Calculated properties

rhombohedral Li5BaHg2 in R-3m
functional: DFT (r2SCAN)
cell volume per atom: 22.6 Å³ per atom

monoclinic PHF2 in P2_1/m
functional: r²SCAN+rVV10
magnetic moment per atom: 0.00 μB/atom

rhombohedral caesium germanium iodide
functional: r²SCAN+rVV10 with independent particles and r²SCAN+rVV10's gap, where absorption reaches 1 per μm
photon energy at which the absorption coefficient reaches 1 μm⁻¹: 1.00 eV

In2Ga4O9 in P-3c1
functional: DFT (r2SCAN)
mass per unit volume: 6.80 g/cc
E_hull (compound itself excluded from the hull): 51 meV per atom
cohesive energy: 4.74 eV per atom

hexagonal TmIr3B2 in P6/mmm
functional: r²SCAN, Reuss's bound at 300 K
bulk modulus (Reuss bound) at room temperature calculated with r²SCAN: 257.6 GPa

rhombohedral SnSb4 in R-3m
functional: r²SCAN+rVV10
ΔEf: 0.03 eV per atom

NaTa3O7 in I-4m2
functional: r²SCAN+rVV10
second-highest principal plasma energy divided by the highest: 1

trigonal RbLiWO4 in P31c
functional: DFT (r2SCAN)
magnetic moment per atom: 0.00 μB/atom

cubic LiSr2Bi in Fm-3m
functional: hybrid DFT (HSE06)
cell volume per atom: 34.4 Å³ per atom

KSrSb in F-43m
functional: DFT (r2SCAN)
cell volume per atom: 42.7 Å³ per atom

tetragonal CuZn2InSe4 in I-4
functional: DFT (r2SCAN)
ΔEf: -0.70 eV per atom

trigonal PtZrSe4 in P-3m1, temperature: 300
functional: r²SCAN+rVV10
largest principal value of the lattice thermal conductivity tensor at room temperature from r²SCAN with van der Waals interactions: 28.1 W/m-K
lowest principal lattice thermal conductivity at room temperature from the phonon Boltzmann equation with r2SCAN force constants: 1.25 W/m-K
lattice thermal conductivity anisotropy κ_max/κ_min at room temperature (dispersion-corrected r2SCAN): 22.5
mean κ_lat at room temperature with no phonon–isotope scattering (r2SCAN phonon BTE): 20.02 W/m-K
mean phonon Γ/ω (r2SCAN+vdW, 300 K): 0.9 %
off-diagonal fraction κOD/κL at room temperature (BTE, r2SCAN): 0.0 %